First-principles data

[SevenNet-l3i5+D3(BJ) (machine-learned potential)] BaSrTi2O6 (Amm2), +1.2% biaxial strain in the (001) plane: ΔE vs. the undeformed cell = 3.585 meV atom⁻¹, ⟨σ_∥⟩ (tension positive) = 3.741 GPa
[GGA-PBE] RuCo2PdSi8 (Pmmm): cell volume per atom = 14 Å^3/atom
[HSE] Ga2Al2NAs3 (R3m): calculated band-gap energy = 0.0 eV
[PET-OMAD-S (machine-learned potential)] Mo2N (I41/amd), +1.2% biaxial strain in the (001) plane: ΔE vs. the undeformed cell = 4.932 meV atom⁻¹, ⟨σ_∥⟩ (tension positive) = 5.600 GPa
[PET-OMAD-S (machine-learned potential)] InSe, sheet: lowest zone-center optical phonon frequency (negative if imaginary) = 29.47 cm^-1
[PET-MAD-S 1.6+D3(BJ) (machine-learned potential)] Hf2TeSeS2, two-dimensional crystal, strained +1% along both in-plane axes: ΔE vs. the undeformed cell = 1.884 meV atom⁻¹, average in-plane stress σ_2D (+ tensile, − compressive) = 0.729 N/m
[PET-OMAD-S (machine-learned potential)] hexagonal ScTi6Mo (P-6m2): lowest zone-center optical phonon frequency (negative if imaginary) = 80.90 cm^-1
[GGA-PBE] orthorhombic Ti4CN3 (Cmmm), -0.8% uniaxial strain parallel to [001]: maximum first-shell C–neighbour separation r_max = 2.120 Å, average Poisson strain = 0.182 %